DFT results

Formula	Space group	System	experiment	Functional	Remark	Result
chalcopyrite MgSiAs2	-	-	-	Boltzmann equation in r²SCAN+rVV10	-	share of the lattice thermal conductivity that is tunnelling between modes at 300 K by the Boltzmann equation in r2SCAN 0.65 %; ratio of the best direction's lattice thermal conductivity to the worst's at 300 K by the Boltzmann equation in r2SCAN 1.01; lattice thermal conductivity in its worst direction at 300 K by the Boltzmann equation in r2SCAN 19.69 W/(m K); mean width of the phonons, as a share of their frequency, at 300 K by the Boltzmann equation in r2SCAN 0.54 %; mean lattice thermal conductivity in r2SCAN with dispersion forces at 300 K 19.8 W/(m K)
tetragonal YB2C2	P4/mbm	-	-	optB86b-vdW	-	volume 10.1 Å³ per atom
monoclinic Cu4Ba3As4	C2/m	-	-	r2SCAN meta-GGA	-	phonon-limited resistivity at 300 K along the best direction in r2SCAN, with any correction for spin-orbit coupling 21.47 μΩ cm
orthorhombic GaCu3Tl2Se4	C222	-	-	HSE06 with spin-orbit coupling	-	calculated band gap 0.75 eV
triclinic MoZnO4	-	-	-	r²SCAN with independent particles and HSE06's gap, at long wavelengths	-	long-wave birefringence by independent particles 0.021; long-wave refractive index by independent particles 1.94
orthorhombic Sn3Ba7O2	Cmmm	-	-	Meep, on r²SCAN	-	wire-grid extinction ratio at 193 nm 4.3 dB; wire-grid transmittance at 193 nm 17 %
hexagonal InFeO3	P6_3/mmc	-	-	r²SCAN+U	-	energy of formation -1.81 eV per atom
Gd2W2O9	P21/c	-	-	r²SCAN+U	the magnetic order is undecided	largest atomic moment 6.87 μB; magnetisation 0.00 T; lead of parallel spins over the best other order -1 meV per magnetic atom
hexagonal TaRu2Ba3O9	P6_3/mmc	-	-	r²SCAN+DMFT at 600 K with no U on the anions	-	weight of the conductivity under 0.5 eV by DMFT, as a share of the bands' 100 %; daylight transmittance of a 10 nm film by DMFT 83.9 %; paramagnet's gap in DMFT's optics 0.0 eV
tetragonal SnGaPd14	P4/mmm	-	-	r2SCAN meta-GGA	-	net moment 0.00 μB per atom
orthorhombic SrLiSb	Pnma	-	-	HSE06 hybrid DFT	-	calculated least direct gap 1.21 eV
tetragonal ordered Hg0.5Zn0.5S	P-4m2	-	-	HSE06+D3	-	calculated least direct gap 1.64 eV; calculated band gap with spin-orbit coupling 1.63 eV; density 6.26 g/cm³; energy above competing phases 18 meV/atom
Ca4SmO(BO3)3	Cm	-	-	HSE06 hybrid DFT	4f levels left out	calculated band gap 6.16 eV
tetragonal SnBeAg2Te4	I-4	-	-	HSE06 hybrid DFT	-	calculated least direct gap 1.23 eV; calculated band gap with spin-orbit coupling 0.96 eV; density 5.85 g/cm³; energy above competing phases -4 meV/atom
trigonal Zn2SrN2	P-3m1	-	-	phonons at Γ and the response to a field (r²SCAN)	-	static permittivity, as AMSET was given it 20.5; polar phonon's effective energy 61 meV
chalcopyrite BeSiAs2	I-42d	-	-	AMSET without the carriers' screening of phonons (r²SCAN's bands fitted to HSE06's, with spin-orbit coupling)	-	mobility of electrons at 900 K by AMSET 141 cm²/(V s); peak power factor with electrons at 900 K by AMSET 84.3 μW/(cm K²); Seebeck coefficient with 10¹⁹ electrons per cm³ at 900 K by AMSET -450 μV/K; peak figure of merit with electrons at 900 K for an assumed lattice 2.59; mobility of electrons at 900 K by AMSET along the second-best axis 134 cm²/(V s); rate at which polar phonons scatter electrons in the pure crystal at 900 K 25.8 per ps
tetragonal Hf2NiN2	I4/mmm	-	-	r²SCAN, with independent particles	-	film's extinction coefficient k at 365 nm 1.33; film's refractive index n at 365 nm 2.65
Sr3Al2As4	C2/c	-	density = 4.259 g/cm³ (monoclinic, 200 K, from X-ray cell)	r²SCAN+rVV10	-	density 4.27 g/cm³; energy above competing phases -42 meV/atom; cohesive energy 4.01 eV/atom
tetragonal Gd4NaS5(001) surface	I4/m	-	-	r2SCAN meta-GGA	-	surface energy 0.64 J/m²
monoclinic CoEr2Ge2	C2/m	-	-	r2SCAN meta-GGA	-	density 9.39 g/cm³; energy above competing phases 15 meV/atom; states at Fermi level 0.50 per eV per atom
Th4B2C5	C2/m	(310) surface	-	r2SCAN meta-GGA	-	surface energy 1.21 J/m²
tetragonal Ga6TiLi	P4/mmm	spin-orbit: if heavy	-	r2SCAN meta-GGA	-	resistivity at 300 K of a square wire 8 nm wide in r2SCAN, with any correction for spin-orbit coupling 37.3 μΩ cm
triclinic ZrSr4N4	P-1	-	-	r²SCAN's bands fitted to HSE06's (with spin-orbit coupling)	-	band gap of the bands used, in HSE06 with spin-orbit coupling 1.76 eV
L21 InPd2Y	-	-	-	r2SCAN meta-GGA	-	density 8.95 g/cm³; energy above competing phases 7 meV/atom; states at Fermi level 0.48 per eV per atom